Computed values

With HSE06, we obtain for monoclinic RbAs3O8 in C2/c, monoclinic an E_f of -1.3 eV/atom.
Calculations on hexagonal Cs6MgTe4 in P63mc, hexagonal with HSE06 yield a calculated band-gap energy of 2.5 eV.